Calculations on C on Al's site next to Si on Al's site in α-Al2O3 (space group R-3c) (in its lowest form at each charge) with DD-r2SCAN (remark: the supercell may bias an open shell's anisotropy; not checked against measurements) yield a slope of defect formation energy vs. (001) biaxial tensile strain, charge state +1, Fermi level at VBM of 371 meV/% and a rate of change of formation energy with axial tensile strain, stress applied along [100] only, charge +1, electron chemical potential at the valence band maximum of 131 meV/%.